[r2SCAN + T-matrix and Boltzmann transport] c-boron nitride, O_{i} defect, charge -2, no free-carrier scattering, 1e20 defects/cm³, 300 K, relaxation-time approximation (remark: this method missed its lab check on dopants that give free carriers; the defect's scattering is probably a little low): phonon frequency at 50% cumulative lattice thermal conductivity = 4.8 THz, phonon mean free path Λ corresponding to a normalized cumulative thermal conductivity of 50% = 890 nm